First-principles data

Calculations on the (102) surface of CoMnN2 in I-42d with r2SCAN meta-GGA yield a work function of 4.6 eV.
With r2SCAN meta-GGA, we obtain for hexagonal ordered Hf₁.₅Zr₀.₅Si in P6̄2m, No. 189 a magnetic moment of 0.0 μB/atom.
Calculations on monoclinic RbHfTi₂N₄ in P2₁/m, No. 11 with r2SCAN meta-GGA yield a formation energy of -1.5 eV/atom.
With r2SCAN meta-GGA, we obtain for the (101̄0) hexagonal Ti₂TaC₂N surface in P6₃/mmc, No. 194 a surface energy of 2.9 J/m2.
Calculations on the (101̄1) trigonal Hf₃TaVSi₃N surface in P3̄1m, No. 162 with r2SCAN meta-GGA yield a surface energy of 2.4 J/m2.
Calculations on LiMg4RhF12 in I41md with r2SCAN meta-GGA yield a shear modulus of 45 GPa and a Young's modulus of 116 GPa.
Calculations on orthorhombic TiSn₇O₁₆ in Immm, No. 71 with r2SCAN meta-GGA yield a shear modulus of 100 GPa and a Young's modulus of 259 GPa.
Calculations on Sr2CoGeO6 in I4/mmm with r2SCAN+U (remark: the magnetic order is undecided) yield a magnetic moment of 0.3 μB/atom.
With HSEsol, we obtain for monoclinic Cs₂₃AlTh₁₂Se₃₆ in Cm, No. 8 a magnetic moment of 0.0 μB/atom.
With r2SCAN+rVV10, we obtain for rhombohedral Ti₂MoTe₂S₄ in R3̄m, No. 166 a formation energy of -1.1 eV/atom.
With r2SCAN meta-GGA, we obtain for the (110) surface of Ba2Sr6Hf2Sn2O14SeS in C2 a surface energy of 1.0 J/m2.
With HSE06 hybrid DFT, we obtain for triclinic Sr₁₆UTa₆TcO₂₄N₈ in P1, No. 1 a calculated band gap of 1.7 eV.